Simulation summary

formula; symmetry; system; theory; remark; result
InBi; P4/nmm; Se dopant on an In site (SeIn), on 1 of 16 sublattice sites; BEEF-vdW; -; density of states within about 0.4 eV of the Fermi level 0.409 states/eV per atom
Co3PdNi2; P3m1; (11-20) surface, 5.1 Å film; DFT-HSE06; -; calculated band gap 0.00 eV
ordered Sn0.25Ge0.75Se0.75Te0.25; R3m; (11-20) facet, thickness t = 10.1 Å; HISS+SOC; -; electron affinity 3.93 eV
VSiGe; P3212; -; AM05; doubtful: it includes the strain energy of another functional's geometry; formation energy -0.43 eV/atom